Computed values

## α-quartz GeO<sub>2</sub> in P3<sub>1</sub>21, No. 152, Vac<sub>Ge</sub>–Vac<sub>O</sub> pair, charge -2, atom: O with 1 Ge at 1.68 Å, 2.0 Å from the defect
PBEsol ΔSCF on r2SCAN geometries results
remark: such values missed their lab check; an unsure alignment
core-level O 1s binding-energy shift (relative to the perfect crystal): -3.59 eV

## beta-Ga2O3 in C2/m, In on Ga's site next to Li on Ga's site, charge -2, on the Ga site with 6 O at 1.94 to 2.07 Å, atom: O with 2 Ga at 1.81 to 1.97 Å, 1 Li at 2.10 Å and 1 In at 2.13 Å, 2.1 Å from the defect
PBEsol ΔSCF on r2SCAN geometries results
remark: such values missed their lab check
core-level O 1s binding-energy shift (relative to the same site in the perfect crystal): -1.33 eV
core-level O 1s binding-energy shift (relative to the mean over O's sites in the perfect crystal): -1.22 eV

## HfSiO<sub>4</sub> in I4<sub>1</sub>/amd, No. 141, Y<sub>Hf</sub>–H<sub>i</sub> pair, charge 0, atom: O with 1 H at 0.99 Å, 1 Si at 1.69 Å, 1 Y at 2.35 Å and 1 Hf at 2.42 Å, 1.0 Å from the defect
PBEsol ΔSCF on r2SCAN geometries results
remark: such values missed their lab check
core-level O 1s binding-energy shift (relative to the perfect crystal): 2.23 eV

## hydroxylated monoclinic HfO2(-111), with 2.3 terminal OH, 2.3 bridging OH and 2.3 H2O per nm², O atom (bonded to 2 H, and to Hf of the surface; donating an H bond to O) of intact adsorbed H2O, coverage 0.76 per nm²
r2SCAN ΔSCF on r2SCAN+rVV10 geometries results
remark: not checked against measurements
core-level O 1s binding-energy shift (relative to O bonded to 2 H in gaseous H2O): -1.77 eV
initial-state part of the O 1s shift (relative to O bonded to 2 H in gaseous H2O): 0.74 eV
final-state (screening) part of the O 1s shift (relative to O bonded to 2 H in gaseous H2O): -2.51 eV

## α-cristobalite SiO<sub>2</sub>(101) with surface Si-H at 4.9 per square nanometre, O atom (in HO2; bonded to O, and to Si of the surface) of reacted O3 (split into OH (with H from the slab, on Si) and HO2 (with H from the slab, on Si)), coverage 0.61 per nm²
r2SCAN ΔSCF on r2SCAN+rVV10 geometries results
remark: not checked against measurements; other products may be lower; less sure, as electrons probably drifted into a level that the hole pulls down
core-level O 1s binding-energy shift (relative to O bonded to O in gaseous O3): -2.92 eV
final-state (screening) part of the O 1s shift (relative to O bonded to O in gaseous O3): -1.09 eV

## gaseous acetic acid (AcOH), O atom (bonded to C), isolated molecule
CCSD(T) with a fixed core hole on r2SCAN+rVV10 geometries results
core-level O 1s binding-energy shift (relative to O bonded to 2 H in gaseous H2O): -1.54 eV

## amorphous In-Ga mixed oxide with a molar In-to-Ga ratio of 1:2, O atom (of a hydroxyl; neighbours Ga at 1.87 Å (which has 4 O), Ga at 1.88 Å (4 O); H at 1.089 Å; 1.09 Å from the defect) at interstitial H (charge -1; as a hydroxyl; nearest metals Ga at 2.4 Å, Ga at 2.4 Å, Ga at 2.5 Å, Ga at 2.7 Å and In at 2.9 Å)
LAK ΔSCF on r2SCAN geometries results
remark: a learned potential made the glass; metals trap two of the electrons, and in HSE06 such forms are almost never as stable as charge +1; includes a lasting rearrangement of the glass; without the cell's charged background, about 0.2 eV higher per unit of positive charge
core-level O 1s binding-energy shift (relative to its element's mean in the defect-free film): 1.62 eV

## amorphous In-Zn mixed oxide with a molar In-to-Zn ratio of 1:2, O atom (of a hydroxyl; neighbours Zn at 2.00 Å (which has 5 O), In at 2.15 Å (5 O); H at 0.987 Å; 0.99 Å from the defect) at an O vacancy holding two H (charge +2; as one H on metal and a hydroxyl; the missing O was bonded to 2 In and 1 Zn; nearest metals Zn at 1.9 Å, In at 2.0 Å, In at 2.0 Å, In at 3.2 Å and Zn at 3.9 Å)
HSE06 ΔSCF on r2SCAN geometries results
remark: a learned potential made the glass; without the cell's charged background, about 0.2 eV higher per unit of positive charge
core-level O 1s binding-energy shift (relative to its element's mean in the defect-free film): 0.87 eV

## HfO2/SiO2 on Si(110), O atom (bonded to 2 Si at 1.68 to 1.75 Å and 1 Hf at 2.20 Å; 4.4 Å from the defect's centre; 1.9 Å into the amorphous SiO2 from the SiO2/HfO2 interface nearest the channel's upper face) at an O vacancy (charge +2; 0.6 Å into the amorphous SiO2 from the SiO2/HfO2 interface nearest the channel's upper face) in a stack
HSE06 ΔSCF results
remark: atoms' shifts narrowly missed their lab check; one small model of the interface; includes a wider rearrangement of the stack
core-level O 1s binding-energy shift (relative to the same atom without the defect): 2.86 eV

## amorphous InGaZnO_x (In/Ga/Zn molar ratio 10/1/1), O atom (neighbours In at 2.15 Å (which has 5 O), In at 2.23 Å (5 O), In at 2.29 Å (6 O), In at 2.33 Å (5 O)), defect-free, quenched sample 6
HSE06 ΔSCF on r2SCAN geometries results
remark: not checked against measurements; a learned potential made the glass
core-level O 1s binding-energy shift (relative to its element's mean in the defect-free film): 0.13 eV

## amorphous In-Zn mixed oxide with a molar In-to-Zn ratio of 1:5, O atom (neighbours Zn at 2.00 Å (which has 5 O), Zn at 2.01 Å (4 O), In at 2.03 Å (4 O), Zn at 2.08 Å (4 O)), defect-free, quenched sample 6
r2SCAN ΔSCF results
remark: not checked against measurements; a learned potential made the glass
core-level O 1s binding-energy shift (relative to its element's mean in the defect-free film): 0.09 eV

## amorphous InGaZnO_x (In/Ga/Zn molar ratio 3/1/1), O atom (neighbours Ga at 1.98 Å (which has 4 O), In at 2.05 Å (4 O), In at 2.06 Å (5 O), Zn at 2.11 Å (4 O); 1.87 Å from the defect) at an O vacancy (charge +2; the missing O was bonded to 3 In and 1 Zn; nearest metals Zn at 2.1 Å, In at 2.3 Å, In at 2.4 Å, In at 2.6 Å and Ga at 3.8 Å)
HSE06 ΔSCF on r2SCAN geometries results
remark: not checked against measurements; a learned potential made the glass; without the cell's charged background, about 0.2 eV higher per unit of positive charge
core-level O 1s binding-energy shift (relative to its element's mean in the defect-free film): 1.56 eV

## heterostructure of SiO<sub>2</sub> on 4H-SiC with (11-20) substrate orientation, O atom (bonded to 3 Si at 1.84 to 1.86 Å; 0.3 Å from the defect's centre; 2.5 Å into the 4H-SiC from the interface) at a C vacancy (charge +2; 2.2 Å into the 4H-SiC from the interface) in a stack
HSE06 ΔSCF results
remark: atoms' shifts narrowly missed their lab check; one small model of the interface; atoms move off their sites; includes this model's interface dipole
core-level O 1s binding-energy shift (relative to the mean line inside the amorphous SiO2 without the defect): 1.74 eV

## amorphous In-Ga oxide (In:Ga = 1:1), O atom (of a hydroxyl; neighbours Ga at 1.87 Å (which has 4 O), Ga at 1.94 Å (5 O); H at 0.997 Å; 1.0 Å from the defect) at an O vacancy holding two H (charge +2; as one H on metal and a hydroxyl; the missing O was bonded to 3 Ga; nearest metals Ga at 1.9 Å, Ga at 2.0 Å, Ga at 2.4 Å, In at 3.3 Å and Ga at 3.3 Å)
LAK ΔSCF on r2SCAN geometries results
remark: a learned potential made the glass; without the cell's charged background, about 0.2 eV higher per unit of positive charge
core-level O 1s binding-energy shift (relative to its element's mean in the defect-free film): 1.80 eV

## Al<sub>2</sub>O<sub>3</sub>/GaN(0001), O atom (bonded to 3 Al at 1.72 to 1.91 Å; 4.0 Å from the defect's centre; 3.4 Å into the amorphous Al2O3 from the interface at the N face (000-1) of GaN) at interstitial H (charge -1; 5.2 Å into the amorphous Al2O3 from the interface at the Ga face (0001) of GaN) in a stack
PBEsol ΔSCF on HSE06 geometries results
remark: atoms' shifts narrowly missed their lab check; one small model of the interface; the glass has partly ordered; atoms move off their sites
core-level O 1s binding-energy shift (relative to the same atom without the defect): -1.21 eV
initial-state part of the O 1s shift (relative to the same atom without the defect): -1.25 eV
final-state (screening) part of the O 1s shift (relative to the same atom without the defect): 0.04 eV

## hydroxylated hexagonal La2O3(0001), with 10.0 OH per nm², O atom (bonded to H and C, and to La of the surface; donating an H bond to O) of intact adsorbed HCOOH, coverage 0.83 per nm²
r2SCAN ΔSCF on r2SCAN+rVV10 geometries results
remark: its lab check passed, but had no case like this; one of several forms of this termination; the surface is metastable, as it has a lower form; the substrate's O line converged slowly; at best metastable, as a reacted form is lower; a bond of the surface opens; a little less sure, as it converged slowly
core-level O 1s binding-energy shift (relative to the substrate's own line): 3.88 eV
final-state (screening) part of the O 1s shift (relative to the substrate's own line): 1.63 eV

## amorphous In-Ga mixed oxide with a molar In-to-Ga ratio of 2:1, O atom (neighbours Ga at 1.91 Å (which has 5 O), In at 2.04 Å (5 O), In at 2.07 Å (5 O); 3.92 Å from the defect) at an O vacancy (charge +2; the missing O was bonded to 3 In and 1 Ga; nearest metals Ga at 1.8 Å, In at 2.1 Å, In at 2.1 Å, In at 2.6 Å and Ga at 3.8 Å)
LAK ΔSCF on r2SCAN geometries results
remark: not checked against measurements; a learned potential made the glass; includes a lasting rearrangement of the glass; without the cell's charged background, about 0.2 eV higher per unit of positive charge
core-level O 1s binding-energy shift (relative to its element's mean in the defect-free film): -0.06 eV

## SiO2 on Si(001), O atom (bonded to 2 Si at 1.64 to 1.66 Å with an angle of 144°; 3.7 Å from the defect's centre; 0.4 Å into the Si from the interface) at a Si dangling bond (backed by three Si, a model of the Pb1 centre) with added S (charge +1; at the interface) in a stack
HSE06 ΔSCF results
remark: atoms' shifts narrowly missed their lab check; one small model of the interface
core-level O 1s binding-energy shift (relative to the same atom without the defect): 0.47 eV

## amorphous InGaZnO_x (In/Ga/Zn molar ratio 3/2/1), O atom (neighbours Ga at 1.88 Å (which has 3 O), Zn at 1.93 Å (4 O), In at 2.14 Å (6 O); 2.49 Å from the defect) at an O vacancy holding one H (charge -1; as H on metal; the missing O was bonded to 2 In and 2 Ga; nearest metals Ga at 1.6 Å, In at 2.1 Å, Ga at 2.2 Å, In at 2.8 Å and Zn at 3.4 Å)
LAK ΔSCF on r2SCAN geometries results
remark: not checked against measurements; a learned potential made the glass; it may ionize in a larger cell; metals trap two of the electrons, and in HSE06 such forms are almost never as stable as charge +1; without the cell's charged background, about 0.2 eV higher per unit of positive charge
core-level O 1s binding-energy shift (relative to its element's mean in the defect-free film): -0.60 eV

## amorphous Al2O3 on amorphous InGa3Zn2O8, O atom (bonded to 4 Al at 1.89 to 2.13 Å; 2.6 Å from the defect's centre; 1.9 Å into the amorphous Al2O3 from the interface) at an O vacancy (charge 0; 1.9 Å into the amorphous Al2O3 from the interface) in a stack
r2SCAN ΔSCF on HSE06 geometries results
remark: atoms' shifts narrowly missed their lab check; one small model of the interface
core-level O 1s binding-energy shift (relative to the mean line inside the amorphous Al2O3 without the defect): 0.45 eV

## amorphous In-Zn mixed oxide with a molar In-to-Zn ratio of 1:3, O atom (of a hydroxyl; neighbours Zn at 2.03 Å (which has 4 O), Zn at 2.11 Å (3 O), Zn at 2.16 Å (4 O); H at 0.969 Å; 0.97 Å from the defect) at interstitial H (charge -1; as a hydroxyl; nearest metals Zn at 2.4 Å, Zn at 2.4 Å, Zn at 2.7 Å, Zn at 2.8 Å and Zn at 2.9 Å)
r2SCAN ΔSCF results
remark: a learned potential made the glass; it may ionize in a larger cell; metals trap two of the electrons, and in HSE06 such forms are almost never as stable as charge +1; includes a lasting rearrangement of the glass; without the cell's charged background, about 0.2 eV higher per unit of positive charge
core-level O 1s binding-energy shift (relative to its element's mean in the defect-free film): 1.48 eV

## OH- and H-passivated Si(100)-2×1 (one of each per dimer, OH lining one side of the row and H the other), O atom (in O2S; bonded to S, and to Si of the surface; one of 2 alike) of reacted SO2 (inserted into a surface Si-Si bond), coverage 0.85 per nm²
PBEsol ΔSCF on r2SCAN+rVV10 geometries results
remark: not checked against measurements; the surface is metastable, as it has a lower form; other products may be lower
core-level O 1s binding-energy shift (relative to O bonded to S in gaseous SO2): -3.28 eV

## monoclinic ZrO<sub>2</sub> in P2<sub>1</sub>/c, No. 14, Al<sub>Zr</sub>–Al<sub>Zr</sub> pair, charge 0, atom: O with 1 O at 1.48 Å, 1 Al at 1.87 Å and 1 Zr at 2.38 Å, 1.9 Å from the defect
HSE06 ΔSCF on r2SCAN geometries results
remark: such values missed their lab check
core-level O 1s binding-energy shift (relative to the same site in the perfect crystal): 2.08 eV
core-level O 1s binding-energy shift (relative to the mean over O's sites in the perfect crystal): 2.33 eV

## orthorhombic Hf0.5Zr0.5O2 between W(001) electrodes with 6.0 more O per nm², O atom (bonded to 2 Zr at 2.13 to 2.23 Å and 2 Hf at 2.16 to 2.23 Å; 2.8 Å from the defect's centre; 4.1 Å into the orthorhombic Hf0.5Zr0.5O2 from the electrode's outer plane that the polarization points towards) at interstitial F (2.5 Å into the orthorhombic Hf0.5Zr0.5O2 from the electrode's outer plane that the polarization points towards) in a stack
LAK ΔSCF on r2SCAN geometries results
remark: atoms' shifts narrowly missed their lab check; one small model of the interface; the stack has a lower, rebuilt form; includes a wider rearrangement of the stack; the shift's zero is unsure by a few tenths of an eV
core-level O 1s binding-energy shift (relative to the mean line 3 to 5.5 Å from the metal in the orthorhombic Hf0.5Zr0.5O2 without the defect): 0.22 eV